DFT results

Calculations on La1 Li4 P2 (#166) with r2SCAN meta-GGA yield a formation energy of -0.98 eV per atom.
Calculations on Fe2Ga (Pnma) with r2SCAN meta-GGA yield a formation energy of -0.10 eV per atom.
With r2SCAN meta-GGA, we obtain for Al2 Te6 Zn3 (#146) a formation energy of -0.56 eV per atom.
Calculations on Mo3 Nb4 Ru1 (#47) with r2SCAN meta-GGA yield a formation energy of -0.21 eV per atom.
With r2SCAN meta-GGA, we obtain for Cu1 Ge1 Hf1 (#139) a formation energy of -0.55 eV per atom.
With r2SCAN meta-GGA, we obtain for Li8 O6 Ti1 (#185) a formation energy of -2.33 eV per atom.
With r2SCAN meta-GGA, we obtain for Fe1 Sb1 Te1 (#14) a formation energy of -0.01 eV per atom.
With r2SCAN meta-GGA, we obtain for B2 Ni2 Th1 (#15) (NM calculation) a formation energy of -0.52 eV per atom.
With r2SCAN+U+rVV10, we obtain for sarcopside-type nickel(II) phosphate (#14) a formation energy of -1.98 eV per atom.
Calculations on Hf1 N4 Zr5 (#12) with r2SCAN meta-GGA yield a formation energy of -1.56 eV per atom.
With r2SCAN meta-GGA, we obtain for Hf1 Ti3 (#191) (NM calculation) a formation energy of 0.00 eV per atom.
With r2SCAN meta-GGA, we obtain for V9Fe3Ga4 (Pm) a formation energy of -0.20 eV per atom.
With r2SCAN+U, we obtain for Gd2 Ni1 O4 (#139) a formation energy of -2.93 eV per atom.
Calculations on SiClF3 (trifluorochlorosilane) (#4) with r2SCAN+rVV10 yield a formation energy of -2.92 eV per atom.
With r2SCAN meta-GGA, we obtain for Be1 Mg1 O2 (#122) a formation energy of -2.84 eV per atom.
Calculations on Ca1 Ga2 N4 Sn1 (#121) with r2SCAN meta-GGA yield a formation energy of -0.46 eV per atom.
With r2SCAN+rVV10, we obtain for wurtzite-stannite Cu2CdSiS4 a formation energy of -0.64 eV per atom.
With r2SCAN meta-GGA, we obtain for Ce1 Co1 Si3 (#107) a formation energy of -0.65 eV per atom.
With r2SCAN meta-GGA, we obtain for Mn1 Si2 Th1 (#63) a formation energy of -0.63 eV per atom.
With r2SCAN meta-GGA, we obtain for NaI3O8 (P-4) a formation energy of -0.54 eV per atom.
With r2SCAN meta-GGA, we obtain for Fe6Zn (R-3m) a formation energy of 0.01 eV per atom.
Calculations on As1 Sb3 Te3 (#166) with r2SCAN+rVV10 yield a formation energy of -0.07 eV per atom.
With r2SCAN+U, we obtain for As1 O10 V3 (#81) a formation energy of -2.06 eV per atom.
Calculations on Er3Fe2Si3 (Cmcm) with r2SCAN meta-GGA yield a formation energy of -0.66 eV per atom.